First-principles data

Au$_{Ge}$ in Heusler MnCo$_2$Ge (1 out of 8) was studied in r²SCAN+rVV10, where its density of states within about 0.4 eV of the Fermi energy equals 0.435 states/eV per atom, its spin polarization P close to the Fermi level equals 25.03 %, its net μ$_{spin}$ per cell equals 42.97 Bohr magnetons and its largest atomic spin magnetic moment equals 3.341 Bohr magnetons.